Ag2Ca3Ge in No. 123 by GGA-PBEsol => lowest optical phonon at the zone centre (negative if imaginary) 66.20 cm⁻¹, resistivity from phonons at 300 K (in the basal plane) 15.36 μΩ cm, resistivity from phonons at 300 K (along c) 32.58 μΩ cm, electron-phonon coupling constant λ 0.474, electrons' mean free path at 300 K 8.226 nm
AgLiCl2 in No. 115 by GGA-PBEsol => elastic constant C13 28.25 GPa, elastic constant C33 32.11 GPa, elastic constant C44 7.86 GPa, Poisson's ratio (Hill average) 0.423, longitudinal speed of sound in a polycrystal 3.260 km/s, transverse speed of sound in a polycrystal 1.191 km/s
lithium orthoarsenate (Li3AsO4) in No. 121 by RPA@r²SCAN => formation energy -2.2 eV per atom; vs experiment: Li3AsO4 (orthorhombic, Pmn21): formation enthalpy = -1623.4 kJ/mol, or -2.1032 eV/atom (298 K)
Sr2Ca2SbBiO in No. 107, +2% uniaxial strain along [001] by BLYP => energy relative to the unstrained cell 1.727 meV/atom, uniaxial stress, positive in tension 0.936 GPa